compound & space group & method & remark & result & experimental value \\
\hline
Cu$_3$NbSe$_3$S & R3m & r2SCAN meta-GGA & - & ΔE$_{hull}$ 0.0 meV per atom; E$_{coh}$ 4.22 eV atom⁻¹; volumetric mass density 5.17 g/cc & - \\
Ba$_2$ZnBiP (barium zinc bismuth phosphide) & P2$_1$/m & r2SCAN+rVV10 & - & ΔE$_{hull}$ 5 meV per atom; E$_{coh}$ 3.47 eV atom⁻¹; volumetric mass density 5.58 g/cc; formation energy per atom including spin-orbit coupling -1.016 eV atom⁻¹ & - \\
SrGa$_2$B$_2$O$_7$ & Cmcm & r2SCAN meta-GGA & - & ΔE$_{hull}$ 5 meV per atom; E$_{coh}$ 5.88 eV atom⁻¹; volumetric mass density 4.29 g/cc & - \\
AgInF4 & P21/c & r2SCAN meta-GGA & - & ΔE$_{hull}$ 18 meV per atom; E$_{coh}$ 3.72 eV atom⁻¹; volumetric mass density 5.65 g/cc & - \\
MoSe$_2$ (molybdenum(IV) selenide) & P-6m2 & r2SCAN+rVV10 & - & ΔE$_{hull}$ 26 meV per atom; E$_{coh}$ 4.53 eV atom⁻¹; volumetric mass density 6.23 g/cc & MoSe2 (P63/mmc): cohesive energy = 4.55 eV per atom (heats of formation); MoSe2 (hexagonal, P63/mmc): density = 6.9 g/cm³ (298 K) \\
Dy$_2$O$_2$(SO$_4$) (dysprosium oxysulfate) & C2/c & r2SCAN meta-GGA & 4f levels left out & ΔE$_{hull}$ 0.0 meV per atom; volumetric mass density 7.16 g/cc & - \\
Gd$_2$Ge$_2$O$_7$ (gadolinium digermanate) & P1 & r2SCAN meta-GGA & - & ΔE$_{hull}$ 8 meV per atom; E$_{coh}$ 6.02 eV atom⁻¹; volumetric mass density 6.63 g/cc & Gd2Ge2O7 (phase not stated): density = 6.7 g/cm³ \\
ZnSnAsP & Cc & r2SCAN meta-GGA & - & ΔE$_{hull}$ 2 meV per atom; E$_{coh}$ 3.01 eV atom⁻¹; volumetric mass density 5.04 g/cc; formation energy per atom including spin-orbit coupling -0.264 eV atom⁻¹ & - \\